{"compound": "orthorhombic LiCoCl3", "space_group": "Cmc2_1", "method": "rev-vdW-DF2", "ΔE_f [eV per atom]": -1.18}
{"compound": "trigonal Nb3TiC2N2", "space_group": "P3m1", "method": "GGA-PBEsol", "589 nm reflectivity [%]": 43.30, "optical constant n at 589 nm": 3.681, "k at 589 nm": 2.015, "optical constant n at 193 nm": 2.307, "k at 193 nm": 2.232}
{"compound": "rhombohedral MgLa2SiSe6", "space_group": "R-3", "method": "r²SCAN", "mass density [g/cc]": 5.454, "average nearest-neighbor distance [Å]": 2.586, "cell parameter a [Å]": 7.242, "unit cell dimension c [Å]": 16.17, "mean distance between the selenium site and the 2 closest atoms [Å]": 2.573}
{"compound": "B3 BeTe", "system": "[110]–[001] shear strain: +4.5%", "method": "LDA", "energy relative to the unstrained structure [meV/atom]": 7.185, "shearing stress [GPa]": 2.368}